1. Ni3Pd3Sn2 (space group P21/m, monoclinic), +1.5% shear strain between [001] and [010]: DFT-r2SCAN density of states within about 0.4 eV of the Fermi energy 0.657 states/eV per atom, strain energy per atom 0.631 meV/atom, τ 0.925 GPa
2. Sc3As2Se (space group C2/c, monoclinic): DFT-r2SCAN density of states within about 0.4 eV of the Fermi energy 0.336 states/eV per atom, relative energy E_rel (reference: Immm ordering) -0.268 meV/atom
3. NiPt3Si8 (space group Pm-3m, cubic), +1.2% biaxial strain in the (110) plane: DFT-r2SCAN density of states within about 0.4 eV of the Fermi energy 0.272 states/eV per atom, average in-plane normal stress (+ tensile, − compressive) 1.622 GPa
4. ZnRhF6 (space group R-3, rhombohedral): DFT-PBEsol density of states within about 0.4 eV of the Fermi energy 0.622 states/eV per atom, spin polarisation of the electronic states near the Fermi level -56.07 %, largest local spin magnetic moment μ_spin 0.653 μB
5. SrMnIrAs2 (space group F222, orthorhombic), -1.6% uniaxial strain along [001]: optPBE-vdW density of states within about 0.4 eV of the Fermi energy 0.546 states/eV per atom, largest local spin magnetic moment μ_spin 2.670 μB, strain energy per atom 0.747 meV/atom, stress along the uniaxial loading direction (positive for tension) -0.630 GPa
6. Rh6CoNiAl8 (space group I4/mmm, tetragonal), +3% biaxial strain in the (001) plane: DFT-HSE06 density of states within about 0.4 eV of the Fermi energy 0.253 states/eV per atom, strain energy per atom 28.17 meV/atom, average in-plane normal stress (+ tensile, − compressive) 11.22 GPa
7. TiAlB4 (space group P6/mmm): DFT-PBEsol density of states within about 0.4 eV of the Fermi energy 0.203 states/eV per atom
8. NiGaSi2O6 (space group R3, rhombohedral), R3 order with 46% unlike pairs: vdW-DF2 density of states within about 0.4 eV of the Fermi energy 0.311 states/eV per atom, spin polarisation of the electronic states near the Fermi level -75.71 %, largest local spin magnetic moment μ_spin 1.218 μB
9. LuMn6Se8 (space group Fm-3m), +2% uniaxial strain along [111], other dimensions held: DFT-r2SCAN (remark: not the ground state) density of states within about 0.4 eV of the Fermi energy 0.211 states/eV per atom, spin polarisation of the electronic states near the Fermi level 54.23 %, largest local spin magnetic moment μ_spin 4.494 μB, strain energy per atom 2.037 meV/atom, stress along the uniaxial loading direction (positive for tension) 1.059 GPa
10. CoMn (space group P4/mmm, tetragonal): DFT-HSE06 (remark: doubtful: the cells may be in different spin or electronic states, so their differences needn't come from the stated change) density of states within about 0.4 eV of the Fermi energy 0.320 states/eV per atom, arithmetic mean of the Voigt and Reuss shear moduli 63.44 GPa, E_VRH 154.1 GPa
11. Ca4Cu8SnGeAs6 (space group I-42m, tetragonal): DFT-r2SCAN density of states within about 0.4 eV of the Fermi energy 0.264 states/eV per atom
12. URh2Ge2 (space group I4/mmm, tetragonal): OFR2 density of states within about 0.4 eV of the Fermi energy 0.878 states/eV per atom, largest local spin magnetic moment μ_spin 2.281 μB
13. Ta7Pt6 (space group R-3m, rhombohedral): DFT-r2SCAN density of states within about 0.4 eV of the Fermi energy 0.659 states/eV per atom, arithmetic mean of the Voigt and Reuss shear moduli 135.1 GPa, E_VRH 346.7 GPa, C11 495.5 GPa, C12 161.5 GPa, C13 152.3 GPa
14. Zr4RhGa (space group P4/mcc), on the lattice of Zr4CoGa: DFT-r2SCAN density of states within about 0.4 eV of the Fermi energy 1.112 states/eV per atom
15. Pd3Cd7 (space group Im-3m): LDA+SOC (remark: doubtful) density of states within about 0.4 eV of the Fermi energy 0.419 states/eV per atom
16. Hf4SnC3 (space group P63/mmc, hexagonal): DFT-r2SCAN density of states within about 0.4 eV of the Fermi energy 0.230 states/eV per atom
17. Ge5Te7 (space group C2/m, monoclinic), on the lattice of Ge5Se7: DFT-r2SCAN (remark: doubtful) density of states within about 0.4 eV of the Fermi energy 0.426 states/eV per atom
18. NiAgSn6 (space group P3): DFT-r2SCAN density of states within about 0.4 eV of the Fermi energy 0.424 states/eV per atom, relative energy E_rel (reference: R-3 ordering) 14.98 meV/atom
19. Fe3CoNi8 (space group Cmmm), +0.5% biaxial strain in the (001) plane: DFT-PBEsol density of states within about 0.4 eV of the Fermi energy 0.840 states/eV per atom, spin polarisation of the electronic states near the Fermi level -58.17 %, largest local spin magnetic moment μ_spin 2.801 μB, strain energy per atom 0.412 meV/atom, average in-plane normal stress (+ tensile, − compressive) 1.446 GPa
20. Zr5Se8 (space group R-3m, rhombohedral): WC density of states within about 0.4 eV of the Fermi energy 0.433 states/eV per atom
21. KUCuS3 (space group Cmcm, orthorhombic), +1.5% uniaxial strain along [001]: DFT-PBEsol density of states within about 0.4 eV of the Fermi energy 0.958 states/eV per atom, spin polarisation of the electronic states near the Fermi level 97.42 %, largest local spin magnetic moment μ_spin 1.786 μB, strain energy per atom 1.724 meV/atom, stress along the uniaxial loading direction (positive for tension) 1.627 GPa
22. BaCaMnCoO5 (space group I4/mmm, tetragonal), +1% uniaxial strain along [001]: DFT-PBEsol density of states within about 0.4 eV of the Fermi energy 0.461 states/eV per atom, spin polarisation of the electronic states near the Fermi level -36.15 %, largest local spin magnetic moment μ_spin 2.996 μB
23. La8Sb3As2S3 (space group C2/m): r²SCAN+rVV10+SOC density of states within about 0.4 eV of the Fermi energy 0.370 states/eV per atom
24. Sr2Fe3O5 (space group Cmmm, orthorhombic), no spin: SOGGA11 density of states within about 0.4 eV of the Fermi energy 1.285 states/eV per atom
25. CrCoPt6 (space group P4mm, tetragonal), -2% biaxial strain in the (001) plane: r²SCAN+rVV10 density of states within about 0.4 eV of the Fermi energy 0.979 states/eV per atom, largest local spin magnetic moment μ_spin 3.201 μB
26. NiPdAuZn3 (space group I4/mmm), +0.75% biaxial strain in the (110) plane: HSEsol density of states within about 0.4 eV of the Fermi energy 0.239 states/eV per atom
27. Y6AgIn5 (space group Cmmm): MS1 density of states within about 0.4 eV of the Fermi energy 0.607 states/eV per atom
28. InB6N4As3 (space group Imm2, orthorhombic): TPSS density of states within about 0.4 eV of the Fermi energy 0.069 states/eV per atom
29. CSe2 (space group P-3m1, trigonal): SG4 density of states within about 0.4 eV of the Fermi energy 0.549 states/eV per atom
30. Pb2CdSnS4 (space group Imm2): EV93 density of states within about 0.4 eV of the Fermi energy 0.036 states/eV per atom
31. Ba2FeCu3Ga10 (space group Cm): DFT (LDA) density of states within about 0.4 eV of the Fermi energy 0.397 states/eV per atom
32. Sn4PbHgSe6 (space group C2/m, monoclinic): MS-B86bl density of states within about 0.4 eV of the Fermi energy 0.273 states/eV per atom